We ran hybrid DFT (HSE06) on Li₂HfBr₂I₄ in C2/m and found that its mean bond length between the Li site and its 5 nearest neighbours is 2.954 Å.
We ran DFT (r2SCAN) on SrLi₂SiSSe₃ in Cm and found that its mean bond length between the Li site and its 5 nearest neighbours is 2.800 Å.